Calculated properties

Calculations on O$_{2}$_ad → 2 O_ad on Ir(111) with a preadsorbed Cl layer of 7.8 atoms nm⁻² (lateral cell area: 1.03 nm²) with r²SCAN+rVV10//rev-vdW-DF2 (remark: not checked against measurements; the layer rearranges into a higher form than its reference, and a lower one may exist; the search may have missed a lower arrangement of the layer) yield a reaction energy with each species adsorbed separately of -1.54 eV. With LC-ωPBE-D3(BJ)/SMD//B3LYP-D4, we obtain for the reaction in water in which HF, acting with HCl, cleaves the Si–N bond of a Si(CH$_{3}$)$_{2}$(NH$_{2}$)-NHSiH$_{3}$ cluster used to model SiCN (explicit solvation by 3 extra waters, 1 molar etchant in preassociated form, associative channel) (remark: this method missed its lab check; the vibrations don't confirm a saddle) a ΔG(separated reactants → Si-N cleavage TS3) at 25 °C of -56.5 kJ/mol. Calculations on a C atom (bonded to 2 H, C and S) of intact adsorbed EtSH on clean anatase TiO$_{2}$(101) (at a coverage of 0.86/nm²) with r²SCAN ΔSCF on r²SCAN+rVV10 geometries (remark: its lab check passed, but had no case like this) yield a C 1s BE (vs. E$_{vac}$ of the adsorbate-free surface, one-point calibration to experiment) of 291.04 eV. Calculations on the aqueous conversion of [Zr(C6H5O7)(OH)2(H2O)2]⁻ (capped octahedral, singlet, ligand bound by 1 alcohol O and 2 carboxyl O, protonated at carboxyl O) to [Zr(C6H6O7)(OH)3]⁻ (octahedral, singlet, ligand bound by 1 alcohol OH and 2 carboxyl O, protonated at carboxyl O and coordinated alcohol O) (balanced by liquid water; ligand, in any protonation state: citrate) with ωB97M-V/SMD//B3LYP-D4 with no outer waters (remark: not checked against measurements) yield a standard-state Gibbs free energy change (25 °C) of 1.5 kJ/mol. With harmonic transition-state theory on RPBE//rev-vdW-DF2, we obtain for the surface step Al(CH$_{3}$)Cl* → AlCl* + CH$_{3}$* on Al-terminated ZrAl$_{3}$(110) with the D0₂₃ structure a lg(k$_{fwd}$/s⁻¹) at 200 °C of 7.9, a lg(k$_{fwd}$/s⁻¹) at 300 °C of 8.7, a lg(k$_{fwd}$/s⁻¹) at 400 °C of 9.2 and a log10 of the reverse rate constant in s⁻¹ at 300 °C, per site at unit coverages of 11.0. With r²SCAN+rVV10, we obtain for the Rh(111) surface carrying 1.3 adsorbed sulfur atoms per nm², with no termination before adsorption (A = 0.75 nm² per surface cell) (remark: from a provisional projection; r2SCAN+rVV10's magnetism here may be an artefact) an ICOHP_avg,before of retained Rh–Rh back bonds for surface Rh that ends up bonded to 1 added S of -1.27 eV and an ICOHP_avg,after of retained Rh–Rh back bonds for surface Rh coordinated by 1 added S of -1.12 eV. With r²SCAN+rVV10, we obtain for the band of the C-O stretch of O bonded to C and Mo (one mode per cell) at the reacting site after the step W(CO)6 → W(CO)5* + CO* on bare (110)-oriented Mo (A$_{cell}$ = 1.1 nm²) (remark: not checked against measurements; the product may have lower forms) an I$_{IR}$ per cell (E ⊥ surface) of 6.8 km/mol. With HSE, we obtain for the $\mathrm{Sc_{Zn}}$ defect in zinc blende ZnTe (net spin moment: 0 μB for charge +1, 1 μB for charge 0) (remark: such barriers missed their lab check, and real ones can be far lower) a classical barrier for electron capture at charge state +1 (configuration-coordinate diagram) of 0.22 eV and a Marcus barrier for electron capture in charge state +1 of 0.21 eV. With rev-vdW-DF2, we obtain for the TS geometry for migration of atomic chlorine into the PtSi(011) surface terminated by Si (axes b < a < c, 1.3 Cl atoms/nm², between its most stable site on the surface and that 2.37 to 4.73 Å deep) (remark: the saddle leads to a state with a displaced host atom) a maximum atomic displacement d$_{max}$ in the host of 1.89 Å and an E$_{strain}$(host) of 5.34 eV. Calculations on the reaction AlH3Cl* + RuCl3* → RuHCl3* + AlH2Cl* on Al/Ru-terminated RuAl(110) with rev-vdW-DF2 (remark: this method missed its lab check; the path may rise further; only an estimate, as no saddle converged) yield a transition-state energy relative to the separately adsorbed reactants of 0.15 eV. With ωB97M-V/SMD//B3LYP-D4, we obtain for H$_{3}$PO$_{4}$ attack on a Si(OH)$_{3}$-OSi(OH)$_{3}$ cluster representing SiO$_{2}$ with Si–O bond rupture in aqueous medium (no additional explicit waters, 1 M etchant, associative pathway) (remark: this method missed its lab check; the vibrations don't confirm a saddle) a Gibbs free energy of TS2 (Si–O bond cleavage) relative to the separated reactants at 25 °C of 68.4 kJ/mol. With HSE06-D3(BJ)//r²SCAN+rVV10 with a ωB97M-V cluster correction, we obtain for the etch step (*Ge)GeF3 + Br(g) → *Ge• + GeBrF3(g) (Br• breaking the last Ge-Ge back bond; once the site has reacted with 2 F2) on Ge(110), with one F on each top Ge atom (1.36 nm² cell) (remark: r2SCAN+rVV10 missed its lab check on barriers; other bonds change too; semilocal DFT tends to lower or remove radicals' barriers) a reverse activation energy from the adsorbed products of 2.24 eV and an overall energy barrier, desorption included (largest energy rise from any state to any later state) of 0.49 eV. Calculations on the $\mathrm{Pd_{Zr}}$ defect in baddeleyite (ZrO$_{2}$) (spin state with total moment 2 μB for defect charge +2 and 1 μB for defect charge +1, metastable form of the defect at charge +1) with HSE (remark: the same atoms are lower as another defect; such values missed their lab check) yield an effective phonon frequency ħΩ for charge state +2 in the +2/+1 configuration coordinate diagram of 29 meV, a lattice relaxation energy in charge state +1, starting from the relaxed structure of charge state +2 of 0.91 eV, a Huang–Rhys factor in charge state +1, starting from the geometry of charge state +2 of 24, an effective phonon frequency ħΩ for charge state +1 in the +2/+1 configuration coordinate diagram of 31 meV and a free-to-bound emission linewidth at 0 K (electron capture in charge state +2) of 0.45 eV. With r²SCAN, we obtain for an O atom (bonded to 2 In and 1 Ga; 3.97 Å from the defect) at interstitial H (charge +1; as a hydroxyl; nearest metals Ga at 2.5 Å, In at 2.6 Å, Ga at 2.6 Å, In at 2.7 Å and In at 2.9 Å) in a-In-Ga-O (cation ratio In:Ga = 1:2) (remark: not checked against measurements; a learned potential made the glass; without the cell's charged background, about 0.2 eV higher per unit of positive charge; with the core hole its sign may differ) an initial-state O 1s core-level binding energy shift relative to the O average in the defect-free film of -0.21 eV and an initial-state O 1s core-level binding energy shift relative to the same atom in the defect-free structure of 0.19 eV. Calculations on the $\mathrm{Lu_{Hf}}$–$\mathrm{Lu_{Hf}}$ complex in monoclinic HfO$_{2}$ (charge -1, spin 1/2, about C1 symmetry, nucleus: Lu with 7 O at 2.16 to 2.29 Å, part of the defect, 2.23 Å from the atom with the most spin) with DD-PBE0 on HSE06 geometries (remark: this charge is never the stable one) yield a spin density integrated over the atom's Voronoi cell of -0.001 electrons. With HSE, we obtain for the $\mathrm{Ca_{Ga}}$–$\mathrm{Li_{Ga}}$ complex in beta-Ga$_{2}$O$_{3}$ (C2/m) (charge -2, spin 1/2, on the Ga site with 4 O at a mean 1.84 Å and the Ga site with 6 O at a mean 2.00 Å, about C1 symmetry, nucleus: Ga with 4 O at 1.78 to 1.89 Å, 3.01 Å from the atom with the most spin) (remark: the isotropic part lacks core polarization) an isotropic hyperfine parameter a(⁶⁹Ga) of -7.42 MHz and a dipolar hyperfine coupling T(⁶⁹Ga) (A∥ = A$_{iso}$ + 2T) of 0.55 MHz.